{"compound": "Ta(C2H5)(CH3)3Cl on Al-terminated Al3Ta(110)", "method": "rev-vdW-DF2", "Ta-Cl bond length within the adsorbate [Å]": 2.60}